Compound	Symmetry	Case	Method	Remark	Hole mass (harmonic mean over directions) [m_e]
ZrTeO<sub>4</sub>	Cmmm, orthorhombic	-	DFT (PBE)	doubtful	2.139
Ca<sub>2</sub>AsCl	P3m1, trigonal	-	DFT-LDA	doubtful	0.998
Mg2TiGeO6	R3	-	DFT (PBEsol)	-	1.541
monoclinic HfO<sub>2</sub>	-	-0.5% biaxial strain in the (100) plane	DFT (PBEsol)	doubtful	2.442
Sr2TiSnO6	P4/mmm	-	DFT (PBE)	doubtful	1.111
ilmenite CdSnO<sub>3</sub>	R-3, rhombohedral	-	DFT-LDA	-	2.447
ordered Ga<sub>0.75</sub>Al<sub>0.25</sub>N	Pm, monoclinic	-	GLLB-SC	-	0.473
GaAlO<sub>3</sub>	R-3c, rhombohedral	-	DFT (r2SCAN)	-	0.836